First-principles data

Q: What does r2SCAN+rVV10//rev-vdW-DF2 give for Ru(Me-amd)(CO)2 adsorbed on Al/Ru-terminated RuAl(110) (Me-amd: N,N'-dimethylacetamidinate) (remark: the same calculation in rev-vdW-DF2 missed its lab check; the slab's lower magnetic state isn't used)?
A: The formation energy (against Ru(s), CH4(g), NH3(g), H2O(g) and H2(g)) is 6.18 eV.

Task: estimate the RPBE//rev-vdW-DF2 result for SiCl adsorbed on Ni-terminated δ-Ni2Si(100) (axes b < a < c) precovered with 3.8 SiCl per nm² (1.05 nm² surface supercell) (remark: the same calculation in rev-vdW-DF2 missed its lab check on clean surfaces).
Answer: formation energy (against SiH4(g), HCl(g) and H2(g)) -1.19 eV and change in adsorption energy from the clean surface (positive if weaker) 0.23 eV

Q: What does DD-PBE0 give for a-In-Ga-Zn-O (In:Ga:Zn = 1:3:2) containing an O_i defect (relative to (1/2)O2 with EF at the CB minimum, site whose relaxed q = 0 state is a peroxy group, bonds in Å: first O to Ga 1.92 and Zn 2.12, second O to Ga 1.89 and Zn 2.00) (remark: a learned potential made the glass; not checked against measurements, and a related check on crystals missed; one site in one model; includes a lasting rearrangement of the glass)?
A: The formation energy (charge -2) is -2.30 eV.

Q: What does HISS give for interstitial O near the interface of amorphous HfO2 on amorphous Al2O3 (1.5 Å into the amorphous Al2O3 from interface 1, bonded to 2 O at charge +2, bonded to 2 Al + 1 Hf at charge -2, Fermi level at the VBM of amorphous HfO2, against O2 molecules) (remark: one site in one model; not converged with the cell's size; not checked against measurements)?
A: The formation energy (charge -1) is 3.68 eV and the formation energy (charge -2) is 5.30 eV.

Task: estimate the HISS result for a-Ga-Sn-Zn-O (Ga:Sn:Zn = 1:2:4) containing an H_i defect (mean across sites, EF at CBM, reservoir ½H2) (remark: a learned potential made the glass; not checked against measurements).
Answer: formation energy (charge +1) -0.49 eV, formation energy (charge -1) -0.40 eV and formation energy (charge -1, counting only the hydride at -1) 0.55 eV

Q: What does optB88-vdW//rev-vdW-DF2 give for CH2 adsorbed at Ir(111) with 2.5 nm⁻² of pre-adsorbed Me-amd (1.61 nm² cell, Me-amd: N,N'-dimethylacetamidinate) (remark: the same calculation in rev-vdW-DF2 missed its lab check on clean surfaces)?
A: The formation energy (against CH4(g) and H2(g)) is 0.80 eV.

Q: What does optB88-vdW//rev-vdW-DF2 give for TiCpCl adsorbed on Si/Ti-terminated Ti5Si3(0001) (remark: the same calculation in rev-vdW-DF2 missed its lab check; the program warned about an electronic state)?
A: The formation energy (against Ti(s), CH4(g), HCl(g) and H2(g)) is 1.00 eV.

Q: What does HSE06 (relaxed in HSE06) give for O2 as a molecular interstitial in an amorphous oxide with cation composition In:Ga = 3:1 (at a site beside a void where it rests at charge 0 as a triplet O2 molecule, O–In bonds of 2.36 Å and 2.50 Å, Fermi level at the conduction band minimum, against O2 gas) (remark: a learned potential made the glass; not checked against measurements, and a related check on crystals missed; without dispersion; one site in one model; includes a lasting rearrangement of the glass)?
A: The formation energy (charge -1) is 0.31 eV.

Task: estimate the HISS result for H at an interstitial site near the interface between the WS2 monolayer and its amorphous HfO2 overlayer (4.3 Å into the amorphous HfO2 from interface 1, bonded to 1 Hf + 1 O at charge +1, bonded to 2 Hf at charge -1, Fermi level at the VBM of monolayer WS2, against H2 molecules) (remark: one site in one model; its depth differs with its charge; not checked against measurements).
Answer: formation energy (charge -1) 3.15 eV

Task: estimate the rev-vdW-DF2 result for Al(N(CH3)2)(EtCp) adsorbed on Al-terminated Ni2Al3(10-11) (remark: this method missed its lab check).
Answer: formation energy (against Al(s), CH4(g), NH3(g) and H2(g)) 6.35 eV

Task: estimate the optB88-vdW//rev-vdW-DF2 result for SiH3SiH2SiH2 adsorbed on Si-terminated tetragonal MoSi2(112) precovered with 2.4 (CH3)3CN per nm² (1.65 nm² cell) (remark: the same calculation in rev-vdW-DF2 missed its lab check on clean surfaces).
Answer: formation energy (against SiH4(g) and H2(g)) -0.50 eV

Task: estimate the HISS result for C interstitial defect in the vicinity of the nitrided SiO2/4H-SiC{0001} polar-face interface (1.8 Å into the amorphous SiO2 from interface 1, the Si face, (0001), of 4H-SiC against nitrided SiO2, bonded to 1 C + 1 H at charge +2, bonded to 1 C + 2 Si at charge -2, Fermi level at the VBM of 4H-SiC, against graphite) (remark: one site in one model; not converged with the cell's size; not checked against measurements).
Answer: formation energy (charge -2) 7.63 eV

Task: estimate the HISS result for a near-interface W vacancy in the amorphous Al2O3/monolayer WSe2 stack (3.2 Å into the monolayer WSe2 from interface 2, at a site bonded to 6 Se, Fermi level at the VBM of monolayer WSe2, against bcc W) (remark: one site in one model; the carrier is trapped on other atoms nearby; a hybrid's energy for a metal is a doubtful reference; not checked against measurements).
Answer: formation energy (charge -1) 6.59 eV and formation energy (charge -2) 7.58 eV

Task: estimate the HSE result for As_Ga near the Al2O3/GaAs(001) interface with As termination of the GaAs (8.1 Å into the GaAs from interface 2, the lower As-terminated (001) face of GaAs against Al2O3, at a site bonded to 4 As, Fermi level at the VBM of GaAs, against grey As and α-Ga) (remark: one site in one model; a hybrid's energy for a metal is a doubtful reference; not checked against measurements).
Answer: formation energy (charge +2) 1.49 eV, formation energy (charge +1) 1.82 eV and formation energy (charge 0) 2.50 eV

Task: estimate the HSE06 (relaxed in HSE06) result for a-In-Ga-Zn-O (In:Ga:Zn = 1:3:6) containing an O_i defect (where, in charge state 0, a peroxide bond joins an O with 1.96 and 1.98 Å bonds to Zn and an O with 2.01 and 2.07 Å bonds to Zn, EF at the conduction band bottom, referenced to half the energy of O2) (remark: a learned potential made the glass; not checked against measurements, and a related check on crystals missed; one site in one model).
Answer: formation energy (charge -1) -0.08 eV

Q: What does rev-vdW-DF2 give for SiH2F adsorbed on Si-terminated HfSi(210) (axes b < c < a) (remark: this method missed its lab check)?
A: The formation energy (against HF(g), SiH4(g) and H2(g)) is -2.12 eV.

Task: estimate the r²SCAN result for interstitial hydrogen near the interfaces of a ZrO2/SiO2 bilayer dielectric on Si(001) (0.7 Å into the amorphous SiO2 from interface 2, the first interface of SiO2 with ZrO2, bonded to 1 O at charge +1, bonded to 2 Zr at charge -1, Fermi level at the VBM of Si, against H2 molecules) (remark: one site in one model; its depth differs with its charge; not checked against measurements).
Answer: formation energy (charge -1) 0.59 eV

Q: What does DD-PBE0 give for Cl_O in amorphous In-Ga-Zn-O (In:Ga:Zn = 2:3:1) (oxygen position formerly bound to gallium at 1.88 and 2.02 Å, zinc at 2.12 Å and indium at 2.22 Å, Fermi level at the bottom of the conduction band, relative to half a molecule each of Cl2 and O2) (remark: a learned potential made the glass; not checked against measurements; one site in one model; includes a lasting rearrangement of the glass)?
A: The formation energy (charge +1) is 2.59 eV.

Q: What does r2SCAN+rVV10//rev-vdW-DF2 give for CH3C(C)O on the (111) surface of platinum (remark: the same calculation in rev-vdW-DF2 missed its lab check)?
A: The formation energy (against CH4(g), H2O(g) and H2(g)) is 3.28 eV.

Task: estimate the rev-vdW-DF2 result for SiH3SiH2SiH2* on Ni/Si-terminated NiSi(111) with 1.9 EtCp/nm² (1.54 nm² surface supercell) (remark: this method missed its lab check on clean surfaces).
Answer: formation energy (against SiH4(g) and H2(g)) -1.06 eV

Q: What does HISS give for oxygen vacancy near the a-HfO2/a-In2O3 interface (at a depth of 0.6 Å in amorphous In2O3 from interface 1, with 1 Hf and 2 In nearest neighbors, EF = E_VBM of a-In2O3, relative to molecular O2) (remark: one site in one model; not checked against measurements)?
A: The formation energy (charge +1) is 0.91 eV and the formation energy (charge 0) is 3.36 eV.

Q: What does r²SCAN give for an O vacancy near the interface of orthorhombic Hf0.5Zr0.5O2(100) on amorphous Al2O3 (5.1 Å into the amorphous Al2O3 from interface 2, at a site bonded to 3 Al, Fermi level at the VBM of orthorhombic Hf0.5Zr0.5O2, against O2 molecules) (remark: one site in one model; a lower structure may be missing; not checked against measurements)?
A: The formation energy (charge +2) is 1.83 eV.

Task: estimate the HISS result for O interstitial near the m-HfO2(001)/a-SiO2 interface (2.2 Å into the monoclinic HfO2 from interface 1, bonded to 2 Hf + 1 O at charge +2, bonded to 2 Hf + 1 Si at charge -2, Fermi level at the VBM of monoclinic HfO2, against O2 molecules) (remark: one site in one model; not converged with the cell's size; its depth differs with its charge; not checked against measurements).
Answer: formation energy (charge +2) -2.70 eV

Task: estimate the r²SCAN result for a Si vacancy near the interface of HfO2/SiO2 on Si0.75Ge0.25(001) strained to Si (3.1 Å into the Si0.75Ge0.25 from interface 4, the lower (001) face of Si0.75Ge0.25 against SiO2, at a site bonded to 2 Ge + 2 Si, Fermi level at the VBM of Si0.75Ge0.25, against Si) (remark: one site in one model; a nearby site is lower; a lower state of another sort isn't counted; not checked against measurements).
Answer: formation energy (charge 0) 3.53 eV